Relaxed structures from a DFT study of the reaction GaCl3(g) → GaCl2* + Cl* (dissociative adsorption) at the two atoms of one dimer (bare As and bare As) on clean InAs(001)-β2(2×4)

They can include metastable forms and reference structures, such as a clean host or a free molecule. Learned potentials proposed many of the starting structures, and made any amorphous part.

A slab (As56Cl3GaH24In44), relaxed in r2SCAN+rVV10 with the first 56 atoms held:
128
Lattice="17.2042 0 0 0 17.2042 0 0 0 27.5" pbc="T T F"
H 0.987 0 6
H 3.314 0 6
H 7.615 0 6
H 9.589 0 6
H 11.916 0 6
H 16.217 0 6
H 3.314 4.301 6
H 5.288 4.301 6
H 7.615 4.301 6
H 11.916 4.301 6
H 13.89 4.301 6
H 16.217 4.301 6
H 0.987 8.602 6
H 3.314 8.602 6
H 7.615 8.602 6
H 9.589 8.602 6
H 11.916 8.602 6
H 16.217 8.602 6
H 3.314 12.903 6
H 5.288 12.903 6
H 7.615 12.903 6
H 11.916 12.903 6
H 13.89 12.903 6
H 16.217 12.903 6
As 2.15 0 6.994
As 6.452 0 6.994
As 10.753 0 6.994
As 15.054 0 6.994
As 2.15 4.301 6.994
As 6.452 4.301 6.994
As 10.753 4.301 6.994
As 15.054 4.301 6.994
As 2.15 8.602 6.994
As 6.452 8.602 6.994
As 10.753 8.602 6.994
As 15.054 8.602 6.994
As 2.15 12.903 6.994
As 6.452 12.903 6.994
As 10.753 12.903 6.994
As 15.054 12.903 6.994
In 2.15 2.15 8.514
In 6.452 2.15 8.514
In 10.753 2.15 8.514
In 15.054 2.15 8.514
In 2.15 6.452 8.514
In 6.452 6.452 8.514
In 10.753 6.452 8.514
In 15.054 6.452 8.514
In 2.15 10.753 8.514
In 6.452 10.753 8.514
In 10.753 10.753 8.514
In 15.054 10.753 8.514
In 2.15 15.054 8.514
In 6.452 15.054 8.514
In 10.753 15.054 8.514
In 15.054 15.054 8.514
As 12.895 2.119 9.97
As 0.049 2.25 9.964
As 4.325 2.173 10.03
As 8.615 2.238 10.011
As 4.328 6.416 10.032
As 8.617 6.358 10.018
As 12.899 10.718 9.972
As 4.328 10.766 10.039
As 0.05 10.857 9.962
As 8.618 10.866 10.019
As 8.623 14.936 10.032
As 4.322 15.032 10.021
As 17.192 6.413 10.126
As 12.969 6.456 10.142
As 17.193 15.016 10.127
As 12.972 15.053 10.132
In 8.758 8.614 11.347
In 8.703 17.194 11.362
In 16.971 0.122 11.473
In 4.404 8.583 11.482
In 16.957 8.725 11.463
In 4.377 17.2 11.472
In 13.322 0.081 11.555
In 13.147 4.189 11.607
In 4.411 4.293 11.632
In 13.32 8.688 11.577
In 13.168 12.793 11.6
In 4.422 12.91 11.618
In 17.111 4.227 11.692
In 8.686 4.293 11.665
In 17.125 12.832 11.697
In 8.712 12.889 11.731
As 6.567 0.005 12.85
As 10.947 0.02 12.806
As 2.087 8.603 12.819
As 10.949 8.665 12.796
As 2.088 17.2 12.844
As 6.624 8.624 12.859
As 2.232 4.276 13.203
As 10.84 4.29 13.189
As 2.245 12.901 13.197
As 10.928 12.911 13.229
As 15.169 0.915 13.259
As 15.107 3.417 13.258
As 6.55 4.25 13.307
As 15.182 9.516 13.271
As 15.121 12.017 13.256
As 6.519 12.929 13.292
In 2.889 1.97 14.343
In 10.189 1.995 14.334
In 2.834 6.602 14.304
In 10.339 6.643 14.322
In 2.847 10.586 14.329
In 2.894 15.209 14.326
In 10.227 15.221 14.311
In 6.38 6.642 14.529
In 10.392 10.614 14.467
In 6.465 10.567 14.622
In 6.551 1.874 14.692
In 6.555 15.298 14.652
Cl 12.167 6.293 16.231
As 4.438 7.352 16.224
As 8.703 7.683 16.243
As 4.414 9.834 16.235
As 8.532 10.143 16.205
As 4.459 15.949 16.246
As 8.657 15.941 16.241
As 4.449 1.228 16.266
As 8.653 1.221 16.27
Cl 12.123 9.734 16.36
Ga 10.941 7.962 17.218
Cl 11.225 7.966 19.33

A slab (As56Cl3GaH24In44), relaxed in r2SCAN+rVV10 with the first 56 atoms held:
128
Lattice="17.2042 0 0 0 17.2042 0 0 0 27.5" pbc="T T F"
H 0.987 0 6
H 3.314 0 6
H 7.615 0 6
H 9.589 0 6
H 11.916 0 6
H 16.217 0 6
H 3.314 4.301 6
H 5.288 4.301 6
H 7.615 4.301 6
H 11.916 4.301 6
H 13.89 4.301 6
H 16.217 4.301 6
H 0.987 8.602 6
H 3.314 8.602 6
H 7.615 8.602 6
H 9.589 8.602 6
H 11.916 8.602 6
H 16.217 8.602 6
H 3.314 12.903 6
H 5.288 12.903 6
H 7.615 12.903 6
H 11.916 12.903 6
H 13.89 12.903 6
H 16.217 12.903 6
As 2.15 0 6.994
As 6.452 0 6.994
As 10.753 0 6.994
As 15.054 0 6.994
As 2.15 4.301 6.994
As 6.452 4.301 6.994
As 10.753 4.301 6.994
As 15.054 4.301 6.994
As 2.15 8.602 6.994
As 6.452 8.602 6.994
As 10.753 8.602 6.994
As 15.054 8.602 6.994
As 2.15 12.903 6.994
As 6.452 12.903 6.994
As 10.753 12.903 6.994
As 15.054 12.903 6.994
In 2.15 2.15 8.514
In 6.452 2.15 8.514
In 10.753 2.15 8.514
In 15.054 2.15 8.514
In 2.15 6.452 8.514
In 6.452 6.452 8.514
In 10.753 6.452 8.514
In 15.054 6.452 8.514
In 2.15 10.753 8.514
In 6.452 10.753 8.514
In 10.753 10.753 8.514
In 15.054 10.753 8.514
In 2.15 15.054 8.514
In 6.452 15.054 8.514
In 10.753 15.054 8.514
In 15.054 15.054 8.514
As 12.898 2.094 9.963
As 4.321 2.166 10.016
As 8.62 2.237 10.016
As 0.049 2.253 9.963
As 8.624 6.35 10.032
As 4.33 6.436 10.038
As 12.892 10.702 9.973
As 4.326 10.774 10.027
As 8.623 10.848 10.028
As 0.048 10.858 9.963
As 4.322 15.038 10.02
As 8.62 14.957 10.021
As 17.192 6.411 10.129
As 12.965 6.455 10.146
As 17.192 15.017 10.127
As 12.972 15.055 10.13
In 8.708 8.599 11.378
In 8.693 17.2 11.385
In 4.385 0.001 11.473
In 16.981 0.124 11.473
In 4.424 8.611 11.486
In 16.973 8.726 11.466
In 13.32 0.073 11.572
In 13.194 4.17 11.565
In 4.412 4.287 11.608
In 13.296 8.684 11.594
In 13.175 12.79 11.577
In 4.415 12.912 11.609
In 17.142 4.224 11.7
In 8.666 4.28 11.69
In 17.132 12.833 11.697
In 8.665 12.909 11.698
As 2.094 0.01 12.843
As 2.101 8.614 12.823
As 10.946 17.184 12.816
As 6.56 0.007 12.867
As 6.606 8.614 12.912
As 10.92 8.608 12.898
As 15.122 3.417 13.248
As 10.911 4.197 13.16
As 2.251 4.287 13.207
As 15.115 12.022 13.248
As 2.246 12.905 13.199
As 10.902 12.929 13.169
As 15.179 0.913 13.261
As 6.51 4.245 13.287
As 15.177 9.52 13.263
As 6.504 12.932 13.286
In 10.288 6.468 14.265
In 2.862 6.615 14.311
In 2.881 10.594 14.327
In 10.21 10.682 14.338
In 2.892 15.218 14.322
In 10.184 15.192 14.334
In 10.207 1.942 14.365
In 2.899 1.979 14.353
In 6.434 6.6 14.598
In 6.546 1.896 14.701
In 6.517 10.588 14.659
In 6.547 15.286 14.662
As 8.605 7.212 16.072
As 4.43 7.355 16.24
As 4.448 9.835 16.243
As 4.449 15.942 16.249
As 8.631 15.961 16.245
As 4.451 1.224 16.276
As 8.638 1.224 16.279
As 8.614 10.523 16.37
Cl 8.544 12.757 16.731
Ga 8.613 5.154 17.155
Cl 6.807 4.128 17.709
Cl 10.427 4.126 17.669

A slab (As56Cl3GaH24In44), relaxed in r2SCAN+rVV10 with the first 56 atoms held:
128
Lattice="17.2042 0 0 0 17.2042 0 0 0 27.5" pbc="T T F"
H 0.987 0 6
H 3.314 0 6
H 7.615 0 6
H 9.589 0 6
H 11.916 0 6
H 16.217 0 6
H 3.314 4.301 6
H 5.288 4.301 6
H 7.615 4.301 6
H 11.916 4.301 6
H 13.89 4.301 6
H 16.217 4.301 6
H 0.987 8.602 6
H 3.314 8.602 6
H 7.615 8.602 6
H 9.589 8.602 6
H 11.916 8.602 6
H 16.217 8.602 6
H 3.314 12.903 6
H 5.288 12.903 6
H 7.615 12.903 6
H 11.916 12.903 6
H 13.89 12.903 6
H 16.217 12.903 6
As 2.15 0 6.994
As 6.452 0 6.994
As 10.753 0 6.994
As 15.054 0 6.994
As 2.15 4.301 6.994
As 6.452 4.301 6.994
As 10.753 4.301 6.994
As 15.054 4.301 6.994
As 2.15 8.602 6.994
As 6.452 8.602 6.994
As 10.753 8.602 6.994
As 15.054 8.602 6.994
As 2.15 12.903 6.994
As 6.452 12.903 6.994
As 10.753 12.903 6.994
As 15.054 12.903 6.994
In 2.15 2.15 8.514
In 6.452 2.15 8.514
In 10.753 2.15 8.514
In 15.054 2.15 8.514
In 2.15 6.452 8.514
In 6.452 6.452 8.514
In 10.753 6.452 8.514
In 15.054 6.452 8.514
In 2.15 10.753 8.514
In 6.452 10.753 8.514
In 10.753 10.753 8.514
In 15.054 10.753 8.514
In 2.15 15.054 8.514
In 6.452 15.054 8.514
In 10.753 15.054 8.514
In 15.054 15.054 8.514
As 12.898 2.093 9.962
As 4.32 2.166 10.016
As 8.62 2.237 10.016
As 0.049 2.252 9.963
As 8.624 6.35 10.032
As 4.33 6.436 10.037
As 12.892 10.701 9.974
As 4.327 10.775 10.027
As 8.623 10.848 10.029
As 0.048 10.857 9.963
As 4.322 15.039 10.02
As 8.62 14.956 10.021
As 17.192 6.411 10.129
As 12.965 6.454 10.147
As 17.192 15.016 10.127
As 12.972 15.054 10.131
In 8.708 8.599 11.379
In 8.692 17.199 11.384
In 4.385 0.001 11.474
In 16.981 0.123 11.472
In 4.426 8.612 11.487
In 16.973 8.726 11.466
In 13.321 0.073 11.572
In 13.196 4.168 11.564
In 4.411 4.287 11.608
In 13.294 8.683 11.596
In 13.175 12.789 11.577
In 4.416 12.913 11.609
In 17.141 4.224 11.699
In 8.665 4.28 11.691
In 17.133 12.833 11.697
In 8.665 12.909 11.699
As 2.094 0.011 12.843
As 2.102 8.614 12.821
As 10.945 17.18 12.815
As 6.56 0.009 12.867
As 6.606 8.616 12.913
As 10.918 8.604 12.902
As 15.123 3.414 13.248
As 10.912 4.195 13.158
As 2.25 4.288 13.208
As 15.115 12.021 13.248
As 2.245 12.906 13.197
As 10.902 12.928 13.171
As 15.179 0.913 13.261
As 6.508 4.246 13.287
As 15.177 9.519 13.263
As 6.504 12.935 13.287
In 10.285 6.464 14.266
In 2.861 6.616 14.312
In 2.879 10.595 14.326
In 10.208 10.681 14.34
In 2.891 15.218 14.321
In 10.183 15.19 14.337
In 10.206 1.939 14.358
In 2.899 1.981 14.352
In 6.434 6.602 14.599
In 6.545 1.898 14.701
In 6.514 10.591 14.659
In 6.549 15.289 14.663
As 8.605 7.198 16.078
As 4.429 7.358 16.24
As 4.445 9.839 16.242
As 4.449 15.943 16.249
As 8.632 15.967 16.247
As 4.452 1.222 16.276
As 8.639 1.231 16.277
As 8.61 10.525 16.371
Cl 8.544 12.759 16.73
Ga 8.586 5.144 17.177
Cl 6.756 4.132 17.68
Cl 10.375 4.122 17.772
